Computed values

[r²SCAN+rVV10] amorphous Al2O3 with 7.2 OH per nm², reaction C6H6O3P* + H* → PhPO3H2 at a full inhibitor layer of phenylphosphonic acid (bound by PhPO3H2 + OH* → PC6H6O3* + H2O; 3.6 per nm²), 1.11 nm² cell (remark: one patch of a glass that a learned potential made; the saddle may be that of another motion; the slab has a lower form): H–O separation at the saddle point for the bond that forms = 0.99 Å, O–H separation at the saddle point for the bond that breaks = 1.81 Å, lower bound on the imaginary frequency of the transition state = 227 cm^-1
[r²SCAN-D4/SMD//B3LYP-D4] silicon–hydrogen bond hydrolysis by liquid water for silicon modeled as a Si(SiH3)(OH)2-H cluster, associative reaction in pure water with 3 more waters included explicitly (remark: this method missed its lab check; the change with temperature is unreliable): log10 of the Eyring rate constant per bond (s⁻¹) in pure water at 80 °C = 0.4, log10 of the Eyring rate constant per bond (s⁻¹) in pure water at 160 °C = 1.0
[ωB97M-V/SMD//B3LYP-D4 with 12 explicit outer waters and a learned potential's vibrations] aqueous conversion of [Pb(OH)(H2O)4]⁺ (square pyramidal, singlet) to [Pb(OH)(H2O)3]⁺ (seesaw, singlet), water in the balanced reaction taken as liquid (remark: not checked against measurements; unsure by about 10 kJ/mol): change in standard Gibbs free energy at 25 °C = 4.0 kJ/mol
[DFT-PBEsol] AlN(10-10), with one NH2 on each top Al and one H on each top N, band of the symmetric N-H stretch of weakly hydrogen-bonded NH2 bonded to Al (2 modes per cell) at the reacting site before the step N-H* + SiMe3(NMe2) → N-SiMe3* + HNMe2, 0.9 nm² cell (remark: not checked against measurements; rough, from few k-points): infrared intensity per cell, sum of the two in-plane polarizations = 410 km/mol